Calculated properties

- Mg$_{2}$Ga [P$\bar{6}$2c]: DFT (PBEsol) (remark: doubtful: the k-mesh, or the interpolation on it, may be too coarse) lattice constant a 7.681 Å, lattice constant c 6.943 Å; vs experiment: a = 7.861, c = 6.958 Å (hexagonal)
- Ba$_{2}$PtSi [Amm2]: HSE06 hybrid DFT density of states within about 0.4 eV of the Fermi level 0.440 states/eV per atom
- AlB2N2P [P3m1]: r2SCAN+rVV10 lattice constant a 2.659 Å, lattice constant c 20.33 Å
- CdAs$_{2}$ [P4$_{1}$2$_{1}$2], (001) slab, 15.4 Å slab: HISS calculated smallest direct gap 2.179 eV
- Ce$_{2}$S$_{3}$, (001)-oriented slab, approximately 8 Å thick, with Se on the outermost S sites: r2SCAN meta-GGA electron affinity 3.80 eV
- RuNiCuAl2 [I4mm], (100) surface, 8.9 Å film: LDA (VWN) (remark: doubtful: it includes the strain energy of another functional's geometry) surface energy 2.63 J/m2
- TiAl [Pmma], substitutional Zr on the Ti site (next to 6 Al and 6 Ti), 1/16 substitution: r2SCAN meta-GGA density of states within about 0.4 eV of the Fermi level 0.925 states/eV per atom
- Ti$_{2}$Mo$_{2}$Rh [I4/mmm]: r2SCAN meta-GGA lattice constant a 3.117 Å, lattice constant c 15.72 Å, density 8.493 g/cm³, mean distance to the nearest neighbour 2.686 Å, shortest distance between two atoms 2.669 Å
- Na2LiTaS4 [P-42m], neutral Ta-on-Li antisite, 32-atom cell, from the pure elements: HSE06 hybrid DFT (remark: doubtful: it includes the strain energy of another functional's geometry) formation energy 2.20 eV
- RbNaCdO$_{2}$, (001)-oriented slab, thickness ≈ 7 Å, indices referred to the ordered cell: DFT-LDA electron affinity 2.78 eV
- YPdNiIn [F$\bar{4}$3m], (110) slab, 9.3 Å slab: DFT (PBEsol) density of states within about 0.2 eV of the Fermi level 0.621 states/eV per atom
- BaEuFe$_{2}$O$_{5}$ [P4/mmm]: HISS (remark: not the ground state) largest spin moment on one atom 5.953 μB
- Ba$_{2}$Cd [I4/mmm]: HSE06 hybrid DFT density of states within about 0.4 eV of the Fermi level 0.869 states/eV per atom
- MgRu$_{2}$Ge$_{2}$ [I4/mmm], (100) slab, 6.3 Å slab: HSE06 hybrid DFT calculated band gap 0.00 eV
- MoPd$_{7}$ [Fmmm], substitutional Cu on the Pd site (next to 2 Mo and 10 Pd), 1/28 substitution: MACE-MPA-0 (machine-learned potential) substitution energy 0.15 eV
- TaW$_{2}$Mo [F$\bar{4}$3m], (110) slab, 6.7 Å slab: HISS+SOC calculated band gap 0.00 eV